Simulation summary

tetragonal scheelite BiVO4 (I41/a) | DFT-HSE06 | calculated E<sub>g</sub>^dir 3.49 eV | ρ 7.08 g/cm3 | energy above the convex hull of competing phases 25 meV atom⁻¹; vs measured: BiVO4 (pucherite, Pbcn): density = 6.69 g/cm³
Li2Ba(O2)2 (C2/c) | DFT-HSE06 | calculated E<sub>g</sub>^dir 4.77 eV | calculated E<sub>g</sub>^SOC 4.77 eV | ρ 4.13 g/cm3 | energy above the convex hull of competing phases 74 meV atom⁻¹
Cu<sub>2</sub>GeO<sub>3</sub> (Cc) | DFT-HSE06 | calculated E<sub>g</sub>^dir 1.70 eV
Al<sub>4</sub>In<sub>2</sub>AsP<sub>5</sub> (Cm) | DFT-HSE06 | calculated E<sub>g</sub>^dir 2.57 eV
BaLaAlSnO6 (F-43m) | DFT-HSE06 | calculated E<sub>g</sub>^dir 5.14 eV | calculated E<sub>g</sub>^SOC 5.14 eV | ρ 6.96 g/cm3 | energy above the convex hull of competing phases 96 meV atom⁻¹
rhombohedral Al3NdC3 (R3m, #160) | DFT-HSE06 (remark: 4f levels left out) | calculated E<sub>g</sub>^dir 1.51 eV | calculated E<sub>g</sub>^SOC 1.00 eV
AlGeTe (P3m1) | DFT-HSE06 | calculated E<sub>g</sub>^dir 0.77 eV
AlGaSbAs (I2<sub>1</sub>2<sub>1</sub>2<sub>1</sub>) | DFT-HSE06 | calculated E<sub>g</sub>^dir 1.53 eV | calculated E<sub>g</sub>^SOC 1.24 eV